{"compound": "InAu2Sb3", "space_group": "P3m1", "system": "under 1.5 GPa", "method": "PBEsol", "average volume per atom [Å^3/atom]": 29.4}
{"compound": "In4PAs3", "space_group": "Cmm2", "method": "PBE", "remark": "doubtful", "shear modulus (VRH average) [GPa]": 20.63, "E_VRH [GPa]": 54.54, "ν_VRH": 0.322, "theoretical Vickers hardness (H_v, empirical model) [GPa]": 3.115, "longitudinal wave speed c_L in a polycrystal [km s⁻¹]": 3.903, "polycrystalline transverse sound velocity [km s⁻¹]": 2.001}
{"compound": "ordered WS1.5Te0.5", "space_group": "P3m1", "system": "uniaxial [1-100] strain of -2.4%", "method": "HSE06", "theoretical E_g^dir [eV]": 1.749}
{"compound": "Zr2CN", "space_group": "P4/mmm", "system": "uniaxial [001] strain of +3%", "method": "LDA", "remark": "without LO-TO splitting", "highest optical phonon frequency at Γ [cm^-1]": 540}